Calculated properties

When NiRbO<sub>2</sub> in C2/m is calculated with r²SCAN+U, the V/N is 13 Å^3/atom.

When V<sub>2</sub>Fe<sub>2</sub>O<sub>5</sub>F<sub>3</sub> in Amm2 is calculated with r²SCAN+U, the V/N is 11 Å^3/atom.